Simulation summary

When Cl/Ru(0001) with 1.3 Cl atoms nm⁻² adsorbed on the originally clean surface (A = 0.76 nm² per surface cell) is calculated with r²SCAN+rVV10 (remark: from a provisional projection), the mean Cl-Ru ICOHP (added Cl bonded to 3 Ru, in an fcc hollow) is -1.84 eV and the mean Cl-Ru bond order ICOBI (added Cl bonded to 3 Ru, in an fcc hollow) is 0.27.
We ran r²SCAN+rVV10 on initially bare RuO2(110), after replacing 3.4 O per nm² by 2 Cl each (1.18 nm² cell) (remark: from a provisional projection; its electronic state is in doubt) and found that its mean Cl-Ru ICOHP (added Cl bonded to 2 Ru) is -2.85 eV and its mean Cl-Ru bond order ICOBI (added Cl bonded to 2 Ru) is 0.45.